Calculated properties

Compound, Case, Functional, Remark, "Gain in integrated IR intensity per cell, taken as that of one line of matching height [km/mol]"
α-cristobalite SiO2(101) with 4.9 single silanols per nm², "gain peak (mostly the rock of CH3 bonded to N; the lower in wavenumber of 2 such) in the infrared difference spectrum (after less before, reacting groups only, field normal to the surface, 20 cm-1 line width) of the step O-SiMe3* + Sn(NMe2)4 → O-Sn(NMe2)3* + SiMe3(NMe2) (earlier: SiMe3(NMe2) binds at O-H and loses NMe2 as HNMe2), 1.6 nm² cell", r²SCAN+rVV10, not checked against measurements; the product may have lower forms, 23